We ran DFT-r2SCAN on an O-vacancy–2H complex near the interface of an Al2O3 overlayer on GaN(0001) (GaN(0001)/a-Al2O3, Ga face, interface 1, distance 2.7 Å into a-Al2O3) (remark: one site in one model; a metastable level in HSE06; the passivant doesn't stay bonded at the defect; includes a wider rearrangement of the stack; the defect moves or rebonds away from this site; the same calculation in HSE06 missed its lab check) and found that its (+4/+3) charge transition level above the VBM of GaN is 1.87 eV.

When Ga-vacancy defect near the interface of a pseudomorphically strained Al0.5Ga0.5N epilayer on GaN(0001) (1.6 Å into the GaN from interface 2 (N-face (000-1) GaN against Al0.5Ga0.5N), site bonded to 4 N) is calculated with TASK (remark: one site in one model; the defect moves or rebonds away from this site; not converged with the cell's size; the same calculation in HSE06 missed its lab check), the (+3/0) charge transition level above the VBM of GaN is 0.12 eV.

When an N vacancy near the interface of Si3N4 on the polar faces of GaN (1.4 Å into the amorphous Si3N4 from interface 2, the N face, (000-1), of GaN against Si3N4) is calculated with HISS (remark: one site in one model; the same calculation in HSE06 missed its lab check), the (+1/-1) charge transition level above the VBM of GaN is 3.11 eV.

When an interfacial N dangling bond backed by three Ga, with F added, in SiO2 on the polar faces of GaN (1.1 Å inside GaN from interface 2, SiO2/GaN on the (000-1) N face) is calculated with TASK (remark: one site in one model; a lower structure may be missing; the passivant doesn't stay bonded at the defect; the defect moves or rebonds away from this site; the same calculation in HSE06 missed its lab check), the (0/-1) charge transition level above the VBM of GaN is 1.18 eV and the (-1/-2) charge transition level above the VBM of GaN is 1.73 eV.

When a Ga vacancy near the interface of Al2SiO5 on GaN(0001) (6.1 Å into the GaN from interface 1, the Ga face, (0001), of GaN against Al2SiO5, at a site bonded to 4 N) is calculated with DFT-HSE06 (remark: one site in one model; a metastable level; the defect moves or rebonds away from this site; not converged with the cell's size; this method missed its lab check), the (+3/0) charge transition level above the VBM of GaN is 1.14 eV.

We ran TASK on interstitial O near the interface of HfO2 on GaN(0001) (4.4 Å into the amorphous HfO2 from interface 2, the N face, (000-1), of GaN against HfO2, bonded to 3 Hf + 1 O at charge 0, bonded to 4 Hf at charge -2) (remark: one site in one model; a metastable level in HSE06; includes a wider rearrangement of the stack; not converged with the cell's size; the same calculation in HSE06 missed its lab check) and found that its (0/-1) charge transition level above the VBM of GaN is 0.99 eV.

When Ga-vacancy defect near the interface of a pseudomorphically strained Al0.25Ga0.75N epilayer on GaN(0001) (1.6 Å into Al0.25Ga0.75N from interface 1, Ga-face (0001) GaN against Al0.25Ga0.75N, site bonded to 4 N) is calculated with HISS (remark: one site in one model; a metastable level in HSE06; the defect moves or rebonds away from this site; a broken-symmetry spin state; the same calculation in HSE06 missed its lab check), the (+2/+1) charge transition level above the VBM of GaN is 0.56 eV.